First-principles data

## LaGa$_3$(BO$_3$)$_4$ (space group R32)
DFT (r2SCAN) results
ab-plane hole mass: 3.8 m_0
hole eff. mass (c direction): 19 m_0